Simulation summary

1. amorphous In-Zn oxide (In:Zn = 1:5), O atom (bonded to 4 Zn at 1.98 to 2.06 Å), defect-free, quenched sample 1: HSE06 on r2SCAN geometries (remark: such values missed their lab check; a learned potential made the glass) ¹⁷O NMR quadrupolar coupling parameter C_Q -2.48 MHz
2. amorphous phase of InGaZnO4 (270 K/ps quench), O atom (bonded to 2 In and 1 Ga; 2.47 Å from the defect) at an O vacancy (charge +2; the missing O was bonded to 3 In and 1 Ga; nearest metals In at 2.0 Å, In at 2.2 Å, Ga at 2.8 Å, In at 2.8 Å and In at 3.5 Å): LAK on r2SCAN geometries (remark: such values missed their lab check; a learned potential made the glass; the structure isn't a minimum in HSE06; includes a lasting rearrangement of the glass) ¹⁷O NMR quadrupolar coupling parameter C_Q 5.09 MHz